La3N4H3 [I4mm, tetragonal] by r2SCAN → enthalpy of formation -1.01 eV per atom
TiPt6In2 [P-3m1, trigonal] by r2SCAN → elastic shear modulus 76 GPa, E-modulus 200 GPa